DFT results

Q: What does DFT (PBEsol) give for PdPtSe4 (space group P21/c, No. 14) (remark: doubtful: the cell and its end members may not have kept one structure)?
A: The energy of mixing from PdSe2 and PtSe2 in the Pbca structure is -0.248 meV/atom.

Q: What does HSE06 hybrid DFT give for the point defect Na_Mo (site 1 of 2) in MoN (molybdenum mononitride) (space group P31c, No. 159) (1 out of 16)?
A: The density of states within about 0.4 eV of the Fermi level is 0.268 states/eV per atom.

Task: estimate the HISS result for Fe2Co3Pd3(11-20) (space group P3m1, No. 156) (thickness t = 5.3 Å).
Answer: density of states within about 0.2 eV of the Fermi level 0.178 states/eV per atom, spin polarisation near the Fermi level 39.01 % and largest spin moment on one atom 3.453 μB

Q: What does HSE06 hybrid DFT give for the point defect As_N (next to 4 Ta) in ZrTa2N4 (space group Cmcm, No. 63) (doped with 12.5% arsenic)?
A: The density of states within about 0.4 eV of the Fermi level is 0.105 states/eV per atom.

Task: estimate the HSE06 hybrid DFT result for CoCuSn6(10-10) (space group R-3, No. 148) (thickness t = 3.5 Å).
Answer: density of states within about 0.2 eV of the Fermi level 0.409 states/eV per atom

Task: estimate the r2SCAN meta-GGA result for K2Ca2AsP (space group P4mm).
Answer: energy of mixing from KCaAs and KCaP in the P4/nmm structure 1.485 meV/atom

Q: What does HSE06 hybrid DFT give for a neutral Zn vacancy (7-fold site) in Sr4MgZn3 (space group Pmm2) (32-atom cell)?
A: The density of states within about 0.4 eV of the Fermi level is 0.748 states/eV per atom.

Task: estimate the SCAN result for Ti2PdSi2 (space group P4/mbm, No. 127).
Answer: density of states within about 0.4 eV of the Fermi level 0.529 states/eV per atom

Task: estimate the DFT (PBEsol) result for a neutral Au vacancy in TiFe4Au (space group F-43m) (24-atom cell, from the pure elements) (remark: doubtful).
Answer: formation energy 3.2 eV

Q: What does TM give for YZrN2(110) (space group P4/mmm, No. 123) (thickness t = 4.7 Å) (remark: doubtful: it includes the strain energy of another functional's geometry)?
A: The surface energy is 1.5 J/m².

Q: What does r2SCAN+SOC give for Ag8In2Sn (space group P-1)?
A: The density of states within about 0.4 eV of the Fermi level is 0.267 states/eV per atom.

Q: What does r2SCAN meta-GGA give for K2MgH3F(100) (space group Immm, No. 71) (thickness t = 9.9 Å)?
A: The electron affinity is 0.5 eV.

Q: What does SCAN+rVV10 give for B3P2As(11-20) (space group P3m1, No. 156) (thickness t = 8.1 Å)?
A: The ionization energy is 5.8 eV.

Q: What does AM05 give for Mg3Y4Ru2 (space group P2/m, No. 10) (remark: doubtful: it includes the strain energy of another functional's geometry)?
A: The formation energy is -0.1 eV per atom.

Q: What does HSE06 hybrid DFT give for CsPbBiCl6(11-20) (space group P312, No. 149) (thickness t = 3.7 Å)?
A: The electron affinity is 3.4 eV.

Task: estimate the vdW-DF3-opt2 result for the point defect Au_Ag in AgSnBi (space group F-43m, No. 216) (doped with 25% gold) (remark: doubtful).
Answer: density of states within about 0.4 eV of the Fermi level 0.358 states/eV per atom

Task: estimate the DD-RSH-CAM result for Rh substituting for As (6-fold site) in As2Se3 (space group C2/m) (1 in 12).
Answer: theoretical widest gap near the Fermi level 1.024 eV and theoretical gap between filled and empty levels 1.024 eV
When undoped As2Se3 (amorphous) is measured, the optical gap is 1.76 eV (298 K, Tauc gap).

Q: What does SevenNet-l3i5 (machine-learned potential) give for LaFeAl4 (space group Pmma, No. 51)?
A: The volume is 18 Å³ per atom.

Task: estimate the r2SCAN+SOC result for ordered Sn0.25Ge0.75(001) (space group Cmcm, No. 63) (8.3-Å-thick slab passivated with hydrogen).
Answer: electron affinity 3.5 eV

Q: What does DFT-LDA give for a neutral Li vacancy in LiRhGa2 (space group Fm-3m) (64-atom cell, from the pure elements) (remark: doubtful: it includes the strain energy of another functional's geometry)?
A: The formation energy is 0.8 eV.

Task: estimate the WC result for the point defect Ga_Si (site 2 of 3) in Ru7Ge2Si5 (space group P4/mmm, No. 123) (doped with 20% gallium).
Answer: density of states within about 0.4 eV of the Fermi level 0.238 states/eV per atom

Task: estimate the r2SCAN meta-GGA result for the (111) surface of PtCu3 (space group Pm-3m) (10.6 Å film).
Answer: work function 5.0 eV

Task: estimate the mTASK result for AgGaP2Se6 (space group C2, No. 5).
Answer: onset of strong absorption (10 per μm) 3.065 eV, reflectance at 589 nm 24.18 %, refractive index at 589 nm 2.922, extinction coefficient at 589 nm 0.177, refractive index at 193 nm 2.487 and extinction coefficient at 193 nm 1.352

Task: estimate the GFN1-xTB (tight binding) result for InGaAl4P6 (space group P1, No. 1).
Answer: longitudinal speed of sound in a polycrystal 6.274 km/s, transverse speed of sound in a polycrystal 3.429 km/s and elastic Debye temperature 404.4 K